First-principles data

At the HSE06+D3(BJ) level, TaSe2 (R-3m) (+2.25% [1-100]/[11-20] shear strain) shows a theoretical electronic band gap of 0.00 eV. Experimentally, unstrained TaSe2 (2H, P63/mmc) has a band gap of 0 eV (a metal, no gap).

At the PET-OMat-S (machine-learned potential) level, MgZrIrIn (F-43m) (-3% axial strain in the [110] direction) shows a mean atomic volume of 18.0 Å3/atom.

At the DFT-r2SCAN level, KO4Cl (I-42m) shows a unit-cell parameter a of 5.400 angstrom, a cell length c of 6.907 angstrom, a ρ of 2.284 g cm⁻³ and a ⟨dNN⟩ of 1.668 angstrom. Experimentally, KO4Cl (orthorhombic, Pnma) has a density of 2.52 g/cm³.

According to rVV10, WMo3SSe7 (P3m1) has an enthalpy of formation of -0.60 eV per atom.

According to SevenNet-0 (machine-learned potential), Ba2Mg2As2O (I4/mmm) (remark: doubtful: it relaxed to a cell whose proportions differ from the given one's by over 8%) has an incompressibility of 65 GPa.

At the DFT-r2SCAN level, Mg2ScAu (F-43m) shows a mean atomic volume of 19.1 Å3/atom.

According to DFT-r2SCAN, MoAs2 (Cmc21) has a ρ of 7.957 g cm⁻³, a ⟨dNN⟩ of 2.466 angstrom, a unit-cell parameter a of 3.276 angstrom, a unit-cell edge length b of 11.77 angstrom, a cell length c of 5.321 angstrom and a shortest Mo nearest-neighbor distance of 2.589 angstrom.

At the optPBE-vdW level, MgY2Rh2 (Immm) (at 1.5 GPa) shows a DOS within ~0.2 eV of EF of 0.536 states/eV per atom.

At the DFT-PBEsol level, Zn5Ag (P4/mmm) (remark: doubtful: two programs disagree under PBEsol) shows a lowest Γ-point phonon frequency excluding acoustic modes (imaginary reported as negative) of 49.72 cm⁻¹.

At the HISS level, ZrCrGe (I4/mmm) shows a DOS within ~0.4 eV of EF of 0.278 states/eV per atom.

According to r2SCAN+SOC, HfZr4 (Immm) has a mean atomic volume of 22.9 Å3/atom.

According to DFT-HSE06, MgHgTe2 (P-4m2) (+1% biaxial strain in the (001) plane) has a mean atomic volume of 34.7 Å3/atom.

At the DFT-PBEsol level, ScLaSi2 (Amm2) shows an enthalpy of formation of -0.73 eV per atom.

According to DFT-PBEsol, Lu2TaNbSe8 (P2) (remark: doubtful: the cell and its end members may not have kept one structure) has a ΔH_mix relative to LuTaSe4 (P2/c) and LuNbSe4 (P2/c) of 0.062 meV/atom.

At the DFT-PBEsol level, Cd6S5Se (P3m1) shows a conduction-band effective mass of 0.10 mₑ.

According to SevenNet-l3i5 (machine-learned potential), Ta2VGe6 (C222) has a mean atomic volume of 15.9 Å3/atom.